DFT results

Crystal  Space group  System  Method  Result
CrTiSbO6  P42nm  temperature: 300 K  r2SCAN+U  lattice thermal conductivity (a) 21 W/(m K); lattice thermal conductivity (b) 21 W/(m K); lattice thermal conductivity (c) 24 W/(m K)
Cu2BeSiS4  I-42m  temperature: 600 K  r2SCAN  lattice thermal conductivity 4.4 W/(m K); isotopically pure lattice thermal conductivity 4.4 W/(m K); lattice thermal conductivity in 100 nm grains 2.8 W/(m K); lattice thermal diffusivity 1.9 mm²/s; isochoric heat capacity 2.38 MJ/(m³ K); heat capacity weighted anharmonic linewidth percent of frequency 4.7